hybrid DFT (HSE06) gives ordered Mo$_{1.5}$W$_{0.5}$TiC$_3$ (#164) an electronic DOS in a window of about ±0.4 eV centered on the Fermi energy of 0.334 states/eV per atom.